DFT results

formula	space group	system	functional	remark	result
the gas-phase dissociative electron attachment e⁻ + SnPhCl3 → SnCl3 + Ph⁻	-	-	r2SCAN-D4//ωB97X-D3(BJ)	not checked against measurements	0 K thermochemical threshold energy 2.09 eV
beta-Ga₂O₃	-	(In(Ga)–v(Ga)) defect complex, most favourable atomic arrangement for each defect charge	HSE06	the supercell may bias an open shell's anisotropy; not checked against measurements	biaxial strain coefficient of the formation energy ((001) plane, tensile strain positive) in charge state -2, Fermi energy at the valence-band maximum 5 meV/%; formation energy strain slope, uniaxial tension ∥ [100], q = -2, E_F − E_VBM = 0 -87 meV/%
bare Mo(110) substrate	-	ordered monolayer of the carboxylic acid C13H23F3O2 (R-COOH → RCOO* + ½ H2, R = 12,12,12-trifluorododecyl), 4.77 molecules per square nanometre, with 1 in the computational cell	optB88-vdW on rev-vdW-DF2 geometries	not checked against measurements; noisy by about 0.05 eV	bare-substrate work function 4.85 eV
amorphous InGaZnO₄ with a low mass density of 5.24 g cm⁻³	-	mean spectrum of 8 random O atoms, non-defective cell, melt-quench realization 3, spectrum broadened by 1 eV, photon energies calibrated using the experimental ZnO peak	r2SCAN with half a core hole	not checked against measurements; a learned potential made the glass	cross-section at the top of the only O K-edge NEXAFS peak 0.99 Mb
amorphous HfO₂ surface with an OH density of 6.7 nm⁻²	-	reaction [C5H7O2]* + Hf(NMe2)4 → NMe2* + [C5H7O2]Hf(NMe2)3* (Hf(NMe2)4 = tetrakis(dimethylamido)hafnium) at a full inhibitor layer of acetylacetone (enol) (bound by Hacac + OH* → C5H7O2* + H2O; 3.3 per nm²), 1.19 nm² supercell	r2SCAN+rVV10	not checked against measurements; a product has no bond to the surface, and might desorb; one patch of a glass that a learned potential made	energy change of reaction from isolated reactants to adsorbed products -0.61 eV
elementary step Ru(acac)(CO)* → Ru(CO)* + acac* over Ru(101̄5)	-	acac: acetylacetonate	r2SCAN+rVV10//rev-vdW-DF2	this method puts whole depositions too far uphill	ΔE_r (each adsorbed species calculated separately) -0.15 eV
the reaction Ta(N(CH3)2)5* → Ta(N(CH3)2)4* + N(CH3)2* on Si-terminated TaSi2(10-12)	-	-	harmonic transition-state theory on optB88-vdW//rev-vdW-DF2	the same calculation in rev-vdW-DF2 missed its lab check on barriers	log10 of the forward rate coefficient in s⁻¹ at 200 °C 4.2; log10 of the forward rate coefficient in s⁻¹ at 300 °C 5.3; log10 of the forward rate coefficient in s⁻¹ at 400 °C 6.0; log10(k_rev/s⁻¹) at 300 °C, per site at unit coverages -6.1; log₁₀ of the surface reaction probability per collision from the gas phase at 300 °C -3.2
ordered Ge₀.₂₅Si₀.₇₅	P4̄m2, No. 115	point defect Ir(Si), ordered alloy, 1c site with 4 Si nearest neighbors at an average distance of 2.36 Å	r2SCAN with HSE06 band edges	spin-orbit coupling matters here, and is left out; less sure for a partly filled d or f shell; a charge may not be stable; this method missed its lab check	ε(0/-1) − E_v 0.81 eV; E_c − ε(0/-1) 0.11 eV
aqueous cleavage of the Si-C bond of Si(OH)3-CH=CH2 (a cluster model of a low-k film, as made or after a plasma) by water	-	model with 3 extra explicit waters, reacting directly in pure water without forming an adduct	ωB97M-V/C-PCM//B3LYP-D4	this method missed its lab check; a lower path may exist	free energy of activation ΔG_act (25 °C, max. rise from reactants or any prior minimum) 172.7 kJ/mol; log₁₀(k_TST/s⁻¹) per bond (pure H₂O, 25 °C) -17.5
diamond-cubic Ge	Fd-3m	interstitial F, at the measured lattice, charge -1, atom: Ge with 4 Ge at 2.45 to 2.47 Å, 4.8 Å from the defect	r2SCAN	-	ground-state Bader charge of Ge -0.04 e; change in Ge Bader charge relative to the perfect crystal -0.04 e
vacuum-separated Hf₀.₅Zr₀.₅O₂ (010) slab containing 8 cation planes and constructed from the non-centrosymmetric orthorhombic structure (space group Pca2_1)	-	2 H₂O adsorbed for every 27 Å² of each face, alternately stacked Hf and Zr planes, polar direction parallel to c	r2SCAN+rVV10	not checked against measurements	avg. cation Bader charge, cation layer no. 1 from surface, avg. of both faces 2.68 e; avg. cation Bader charge, cation layer no. 2 from surface, avg. of both faces 2.67 e; avg. cation Bader charge, cation layer no. 3 from surface, avg. of both faces 2.67 e; avg. cation Bader charge, cation layer no. 4 from surface, avg. of both faces 2.67 e
amorphous Ta₂O₅ surface with an OH density of 4.7 nm⁻²	-	reaction C3H9Si* + H2O → C3H10OSi + H* at a full inhibitor layer of (dimethylamino)trimethylsilane (bound by SiMe3(NMe2) + H* → SiC3H9* + C2H7N; 3.9 per nm²), cell footprint 1.27 nm², gas pressure set to 10 Pa	transition-state theory on HSE06-D3(BJ)//r2SCAN+rVV10	r2SCAN+rVV10 missed its lab check on layers' densities and losses; a higher saddle may lie on the way; one patch of a glass that a learned potential made; the loss may only thin the layer; the slab has a lower form; with estimated vibrations	log10 of the net turnover frequency in s⁻¹ at 150 °C, neglecting competing reactions -12.1; log10 of the net turnover frequency in s⁻¹ at 250 °C, neglecting competing reactions -9.5; log10 of the net turnover frequency in s⁻¹ at 350 °C, neglecting competing reactions -7.8; log10 of the net turnover frequency in s⁻¹ at 450 °C, neglecting competing reactions -6.5